[LAK + Boltzmann transport with a constant mean free path] CaAuGa (Pnma), r²SCAN geometry, b < a < c setting (remark: not checked against measurements): transverse orbital magnetoresistance ratio averaged over three axes for field times mean free path of 100 T nm = 2.6 %, transverse orbital magnetoresistance ratio averaged over three axes for field times mean free path of 1000 T nm = 48 %, three-axis-averaged longitudinal orbital magnetoresistance at Bλ = 100 T·nm = 1.2 %, three-axis-averaged longitudinal orbital magnetoresistance at Bλ = 1000 T·nm = 21 %
[r2SCAN with spin–orbit coupling + Boltzmann transport with a constant mean free path] Mo5Ge3 (I4/mcm), geometry optimized at the r²SCAN level (remark: not checked against measurements): transverse orbital magnetoresistance ratio averaged over three axes for field times mean free path of 100 T nm = 2.2 %, transverse orbital magnetoresistance ratio averaged over three axes for field times mean free path of 1000 T nm = 58 %, three-axis-averaged longitudinal orbital magnetoresistance at Bλ = 100 T·nm = 1.2 %, three-axis-averaged longitudinal orbital magnetoresistance at Bλ = 1000 T·nm = 21 %
[HSE06 + Boltzmann transport with a constant mean free path] SrAg5 (P6/mmm), r2SCAN structure (remark: not checked against measurements): transverse orbital magnetoresistance ratio averaged over three axes for field times mean free path of 100 T nm = 4.0 %, transverse orbital magnetoresistance ratio averaged over three axes for field times mean free path of 1000 T nm = 66 %, three-axis-averaged longitudinal orbital magnetoresistance at Bλ = 100 T·nm = 2.0 %, three-axis-averaged longitudinal orbital magnetoresistance at Bλ = 1000 T·nm = 26 %
[r2SCAN + Boltzmann transport with a constant mean free path] CaGaN (P4/nmm), geometry optimized at the r²SCAN level (remark: not checked against measurements): transverse orbital magnetoresistance ratio averaged over three axes for field times mean free path of 100 T nm = 0.44 %, transverse orbital magnetoresistance ratio averaged over three axes for field times mean free path of 1000 T nm = 23 %, three-axis-averaged longitudinal orbital magnetoresistance at Bλ = 100 T·nm = 0.12 %, three-axis-averaged longitudinal orbital magnetoresistance at Bλ = 1000 T·nm = 3.4 %
[LAK + Boltzmann transport with a constant mean free path] Pd15P2 (R-3), geometry optimized at the r²SCAN level (remark: not checked against measurements): transverse orbital magnetoresistance ratio averaged over three axes for field times mean free path of 100 T nm = 4.2 %, transverse orbital magnetoresistance ratio averaged over three axes for field times mean free path of 1000 T nm = 88 %, three-axis-averaged longitudinal orbital magnetoresistance at Bλ = 100 T·nm = 2.4 %, three-axis-averaged longitudinal orbital magnetoresistance at Bλ = 1000 T·nm = 37 %
[PBEsol + Boltzmann transport with a constant mean free path] PbNb3S6 (P63/mcm), r2SCAN structure (remark: not checked against measurements): transverse orbital magnetoresistance ratio averaged over three axes for field times mean free path of 100 T nm = 1.1 %, transverse orbital magnetoresistance ratio averaged over three axes for field times mean free path of 1000 T nm = 32 %, three-axis-averaged longitudinal orbital magnetoresistance at Bλ = 100 T·nm = 0.21 %, three-axis-averaged longitudinal orbital magnetoresistance at Bλ = 1000 T·nm = 1.2 %
[HSE06 + Boltzmann transport with a constant mean free path] Ta2Se3 (P2_1/m), r²SCAN geometry, b < a < c setting (remark: not checked against measurements): transverse orbital magnetoresistance ratio averaged over three axes for field times mean free path of 100 T nm = 3.5 %, transverse orbital magnetoresistance ratio averaged over three axes for field times mean free path of 1000 T nm = 90 %, three-axis-averaged longitudinal orbital magnetoresistance at Bλ = 100 T·nm = 1.9 %, three-axis-averaged longitudinal orbital magnetoresistance at Bλ = 1000 T·nm = 35 %
[HSE06 + Boltzmann transport with a constant mean free path] TaCr2 (Fd-3m), geometry optimized at the r²SCAN level (remark: not checked against measurements): transverse orbital magnetoresistance ratio averaged over three axes for field times mean free path of 100 T nm = 0.26 %, transverse orbital magnetoresistance ratio averaged over three axes for field times mean free path of 1000 T nm = 13 %, three-axis-averaged longitudinal orbital magnetoresistance at Bλ = 100 T·nm = 0.11 %, three-axis-averaged longitudinal orbital magnetoresistance at Bλ = 1000 T·nm = 5.7 %
[HSE06 + Boltzmann transport with a constant mean free path] Ta2CrB2 (P4/mbm), geometry optimized at the r²SCAN level (remark: not checked against measurements): transverse orbital magnetoresistance ratio averaged over three axes for field times mean free path of 100 T nm = 1.8 %, transverse orbital magnetoresistance ratio averaged over three axes for field times mean free path of 1000 T nm = 66 %, three-axis-averaged longitudinal orbital magnetoresistance at Bλ = 100 T·nm = 0.50 %, three-axis-averaged longitudinal orbital magnetoresistance at Bλ = 1000 T·nm = 9.7 %
[PBEsol + Boltzmann transport with a constant mean free path] Y2CuGe6 (Amm2), r2SCAN structure, axes b < a < c (remark: not checked against measurements): transverse orbital magnetoresistance ratio averaged over three axes for field times mean free path of 100 T nm = 3.1 %, transverse orbital magnetoresistance ratio averaged over three axes for field times mean free path of 1000 T nm = 82 %, three-axis-averaged longitudinal orbital magnetoresistance at Bλ = 100 T·nm = 1.0 %, three-axis-averaged longitudinal orbital magnetoresistance at Bλ = 1000 T·nm = 16 %
[LAK + Boltzmann transport with a constant mean free path] BaPtP (P2_13), geometry optimized at the r²SCAN level (remark: not checked against measurements): transverse orbital magnetoresistance ratio averaged over three axes for field times mean free path of 100 T nm = 2.3 %, transverse orbital magnetoresistance ratio averaged over three axes for field times mean free path of 1000 T nm = 130 %, three-axis-averaged longitudinal orbital magnetoresistance at Bλ = 100 T·nm = 0.55 %, three-axis-averaged longitudinal orbital magnetoresistance at Bλ = 1000 T·nm = 7.1 %
[PBEsol + Boltzmann transport with a constant mean free path] π-phase Mg3FeAl9Si5, geometry optimized at the r²SCAN level (remark: not checked against measurements): transverse orbital magnetoresistance ratio averaged over three axes for field times mean free path of 100 T nm = 2.7 %, transverse orbital magnetoresistance ratio averaged over three axes for field times mean free path of 1000 T nm = 72 %, three-axis-averaged longitudinal orbital magnetoresistance at Bλ = 100 T·nm = 1.3 %, three-axis-averaged longitudinal orbital magnetoresistance at Bλ = 1000 T·nm = 25 %